Simulation summary

B1 MgO, Pd at the Mg position, total magnetic moment 1 μB for q = +1 and 2 μB for q = 0 | DD-r2SCAN (remark: such values missed their lab check) | Franck–Condon relaxation energy in charge state +1 after a vertical transition from charge state 0 1.50 eV | Huang–Rhys factor in charge state +1, starting from the geometry of charge state 0 21 | effective phonon energy ħΩ in charge state +1, along the +1/0 configuration coordinate 68 meV | Franck–Condon relaxation energy in charge state 0 after a vertical transition from charge state +1 1.70 eV | Huang–Rhys factor in charge state 0, starting from the geometry of charge state +1 23 | effective phonon energy ħΩ in charge state 0, along the +1/0 configuration coordinate 69 meV
amorphous InGaZnO4 with 6.9 OH per nm², band of the O-H stretch of OH bonded to two Zn (one mode per cell) at the reacting site before the step O-H* + TiCl4 → O-TiCl3* + HCl, 1.2 nm² cell | r2SCAN+rVV10 (remark: one small patch, and a learned potential made the glass) | average length of the stretching bonds 0.965 angstrom | Cartesian spring constant between the bonded atoms along the internuclear axis 48.8 eV/Å²
o-HfO$_{2}$ [Pca2$_{1}$, #29], C at the O position, charge +3, at a 4-fold site of O, C1 symmetry, local vibrational mode: the 2nd highest of 2, an asymmetric O-C-O stretch | RPBE at r2SCAN's lattice (remark: its lab check passed, but had no case like this) | harmonic wavenumber 965 cm-1
grain-boundary Co in fcc Cu (Σ13 symmetric tilt, plane (510), axis [001]), occupying Cu lattice sites, 1.02 solutes per nm² | r²SCAN | Q$_{Bader}$ of solute Co 0.32 e | Co solute magnetic moment 2.00 Bohr magnetons
Mo$_{2}$C [Pbcn, #60], one B atom captured by the C monovacancy | RPBE on rescaled r2SCAN geometries (remark: not checked against measurements) | log₁₀ c$_{v}$ for 50% B trapping at 100 °C (c$_{v}$ in vacancies per host atom) -23.0 | log₁₀ c$_{v}$ for 50% B trapping at 400 °C (c$_{v}$ in vacancies per host atom) -12.9 | log₁₀ c$_{v}$ for 50% B trapping at 800 °C (c$_{v}$ in vacancies per host atom) -8.3
atomic H adsorbed on Ru(10-15) precovered with 1.2 dmbd per nm², 1.69 nm² cell, dmbd: 2,3-dimethylbutadiene | r2SCAN+rVV10//rev-vdW-DF2 (remark: the same calculation in rev-vdW-DF2 missed its lab check on clean surfaces) | ΔE$_{f}$ (vs. H$_{2}$(g)) -0.78 eV
trigonal Te [P3$_{1}$21, #152], Al at an interstitial site | r2SCAN+rVV10 with HSE06 band edges (remark: a lower state may be missing; a further charge may be stable; this method missed its lab check) | lowest stable charge state -1 e
amorphous indium-zinc oxide (1:5 In:Zn), In atom (neighbours O at 2.13, 2.13, 2.15, 2.19 and 2.20 Å; nearest metal Zn at 2.96 Å; 5.37 Å from the defect) at an O vacancy with one H 2.0 Å away (charge 0; as H on metal; the missing O was bonded to 4 Zn; the metals nearest to the vacant site are Zn at 1.9 Å, Zn at 1.9 Å, Zn at 2.3 Å, Zn at 2.4 Å and Zn at 3.4 Å) | HSE06 on r2SCAN geometries (remark: a learned potential made the glass; it may ionize in a larger cell; this form is never the stable one in HSE06) | N$_{s}$↑ − N$_{s}$↓ in the atom's PAW sphere 0.002 electrons | α minus β p-electron population in the atom's PAW sphere 0.001 electrons | d spin density integrated over the atom's PAW sphere 0.000 electrons
surface reaction WCl$_{6}$(ads) + H(ads) → WCl$_{5}$(ads) + HCl(ads) on W(110) | RPBE//rev-vdW-DF2 (remark: only an estimate, as no saddle converged; further bonds break past the saddle) | activation energy relative to the separately adsorbed reactants 0.42 eV
TiO$_{2}$(101) (anatase, clean surface), C atom (bonded to 3 H and C; one of 2 alike) of intact adsorbed iPrOH, surface coverage 0.86 nm⁻² | r2SCAN+rVV10 | interatomic distance between bonded C and H atoms 1.09 angstrom | length of the C–C bond 1.51 angstrom | z − z(top heavy atom of the adsorbate-free surface) 2.7 angstrom
reactant-side complex (gas-phase protolysis, Al(C$_{2}$H$_{5}$)$_{2}$F + HF → Al(C$_{2}$H$_{5}$)F$_{2}$ + C$_{2}$H$_{6}$), singlet state | PW6B95-D3(BJ)//ωB97X-D3(BJ) (remark: not checked against measurements) | H(298 K) − ΣH(free reactants, 298 K) -47.7 kJ/mol
MgZnO$_{2}$ (Pmc21) with Sn replacing 6.25% of the Zn atoms, i.e. 1.3×10²¹ Sn atoms per cm³, ordered alloy phase, periodic dopants in the neutral charge state, undoped r2SCAN lattice vectors, spin-orbit effects omitted | HSE06 on r2SCAN geometries (remark: not checked against measurements) | shift of the valence band maximum on doping, referenced to the host atomic cores -0.026 eV | unfolded spectral weight of the valence band maximum 87 % | Sn contribution to the valence band maximum 0.0 %